Simulation summary

theta-aluminium oxide, V_O–V_O complex, charge +1, spin 1/2, on the O site with 3 Al at a mean 1.83 Å and the O site with 3 Al at a mean 1.79 Å, about C1 symmetry, nucleus: Al with 5 O at 1.83 to 1.96 Å, 3.23 Å from the atom with the most spin; HSE06 hybrid DFT (remark: this charge is never the stable one; the isotropic part lacks core polarization); a_iso(²⁷Al) 31.3 MHz; ²⁷Al anisotropic hyperfine constant b (A∥ = a + 2b) 3.35 MHz
2H-aluminium nitride, Y_Al–V_N complex, charge +2, spin 1/2, about Cs symmetry, nucleus: Al with 4 N at 1.82 to 2.22 Å, 3.82 Å from the atom with the most spin; r²SCAN on HSE06 geometries (remark: the isotropic part lacks core polarization); a_iso(²⁷Al) -5.21 MHz; ²⁷Al anisotropic hyperfine constant b (A∥ = a + 2b) 1.44 MHz
bixbyite indium sesquioxide in Ia3̄, Al_In–Mg_In complex, charge 0, spin 1/2, on the In site with 6 O at a mean 2.18 Å and the In site with 6 O at a mean 2.19 Å, about C1 symmetry, nucleus: Al with 6 O at 1.92 to 2.02 Å, part of the defect, 1.97 Å from the atom with the most spin; PBEsol on HSE06 geometries (remark: a lower, rearranged state exists; the isotropic part lacks core polarization); a_iso(²⁷Al) -18.5 MHz; ²⁷Al anisotropic hyperfine constant b (A∥ = a + 2b) 0.53 MHz
3C-carborundum, Al_Si–C_Si complex, 3C polytype, charge 0, spin 1/2, about Cs symmetry, nucleus: Al with 4 C at 1.95 to 2.19 Å, part of the defect, 2.19 Å from the atom with the most spin; DD-PBE0 on HSE06 geometries (remark: the isotropic part lacks core polarization); a_iso(²⁷Al) -37.1 MHz; ²⁷Al anisotropic hyperfine constant b (A∥ = a + 2b) 11.7 MHz
α-gallium(III) nitride, Al_Ga–Fe_Ga complex, charge 0, spin 5/2, about C1 symmetry, nucleus: Al with 4 N at 1.89 to 1.91 Å, part of the defect, 3.18 Å from the atom with the most spin; r²SCAN on HSE06 geometries (remark: the isotropic part lacks core polarization); a_iso(²⁷Al) 2.73 MHz; ²⁷Al anisotropic hyperfine constant b (A∥ = a + 2b) 0.63 MHz
hexagonal lanthanum(III) oxide in P3̄m1, Al_La–Al_La complex, charge +1, spin 1/2, about C1 symmetry, nucleus: Al with 4 O at 1.77 to 1.86 Å and 1 Al at 2.65 Å, part of the defect, 5.96 Å from the atom with the most spin; PBEsol on HSE06 geometries (remark: the isotropic part lacks core polarization); a_iso(²⁷Al) -0.13 MHz; ²⁷Al anisotropic hyperfine constant b (A∥ = a + 2b) 0.09 MHz
C-type yttrium(III) oxide, Al_Y–V_O complex, charge -1, spin 1/2, on the Y site with 6 O at a mean 2.28 Å, about C1 symmetry, nucleus: Al with 2 O at 1.80 to 1.81 Å, part of the defect, 3.31 Å from the atom with the most spin; PBEsol on HSE06 geometries (remark: the isotropic part lacks core polarization); a_iso(²⁷Al) -59.5 MHz; ²⁷Al anisotropic hyperfine constant b (A∥ = a + 2b) 13.3 MHz